First-principles data

At the r²SCAN level, TlSbF6 (C2, #5) shows a calculated density of 4.51 g/cm^3, an energy above the convex hull of competing phases of 29 meV per atom and an atomization energy per atom of 3.68 eV/atom.

According to r2SCAN+rVV10, Mg7Cu2O10 (C2/m, #12) has a calculated smallest direct gap of 1.44 eV.

At the r²SCAN level, Be11Ni2Ti5 (R-3m, #166) shows a maximum local magnetic moment of 0.76 Bohr magnetons, a magnetisation μ0M of 0.28 T, an absolute spin polarisation at the Fermi level of 25 % and a ferromagnetic stabilization energy relative to the lowest competing magnetic order of 80 meV per magnetic atom.

At the r2SCAN+rVV10 level, Ru2SrAs2 (I4/mmm, #139) shows a calculated density of 7.48 g/cm^3, an energy above the convex hull of competing phases of -105 meV per atom, an atomization energy per atom of 5.05 eV/atom and a DOS at EF of 0.31 per eV per atom.

According to r²SCAN, Ga6Sr2Li11 (R-3m, #166) has a cell volume per atom of 19.1 Å³ per atom.

At the r²SCAN level, Sr2Sb2Te (I4/mmm, #139) shows a magnetic moment of 0.00 μB/atom.

According to r²SCAN, Zr2CuSb3 (P-4m2) has a calculated density of 7.63 g/cm^3, an energy above the convex hull of competing phases of 65 meV per atom, an atomization energy per atom of 4.35 eV/atom and a DOS at EF of 0.45 per eV per atom.

According to r²SCAN, KVB2O6 (Cc) has a heat of formation of -2.54 eV/atom.

At the r2SCAN+rVV10 level, AgPbI3 (C2/m) shows a magnetic moment of 0.00 μB/atom.

According to r2SCAN+rVV10, Mn3MgTe4 (I-42m, #121) has a magnetic moment of 0.00 μB/atom.

At the r2SCAN+D4 level, LiOH·4H2O (P1, #1) shows a wavenumber of the most intense Raman band in the region above 50 cm⁻¹ of 3286 1/cm, a Raman scattering efficiency of the strongest peak above 50 cm⁻¹ of 50.8 10⁻⁹ per cm and steradian, a total Raman dS/dΩ (non-LO modes with ω > 50 cm⁻¹) of 265.3 10⁻⁹ per cm and steradian, an integrated intensity of the strongest Raman peak relative to the total above 50 cm⁻¹ (LO modes excluded) of 19 % and a highest Γ-point phonon frequency without LO–TO splitting of 3731 1/cm.

At the r²SCAN level, Ni3LiH4 (I4/mmm, #139) shows a heat of formation of -0.14 eV/atom.

At the r²SCAN level, Mg5Au5Sn7 (R3m) shows a magnetic moment of 0.00 μB/atom.

At the r2SCAN+D3 level, Zr6MgI12 (R-3, #148) shows a heat of formation of -0.98 eV/atom.

At the r²SCAN level, Ag2Cs3O4 (Cmcm, #63) shows a magnetic moment of 0.00 μB/atom.

According to HSE, LiBiC2O6 (C2, #5) has a magnetic moment of 0.00 μB/atom.